When Ruddlesden-Popper Sr4Ti3O10 ((001) film clamped to the lattice of SrMoO3, space group Aea2, the ideal Ruddlesden-Popper cell's axes a ≤ b) is calculated with DFT-PBEsol (remark: not checked against measurements), the mean polar displacement of Ti along a is 0.082 Å, the mean polar displacement of Ti along b is 0.082 Å and the mean polar displacement of Ti along c is 0.000 Å. We ran rev-vdW-DF2 on V5P3 (space group P6_3/mcm, No. 193) and found that its highest phonon frequency, without LO-TO splitting is 476 cm-1, its zero-point energy is 0.051 eV/atom and its vibrational entropy at 298 K per mole of formula units is 176.7 J/(mol K).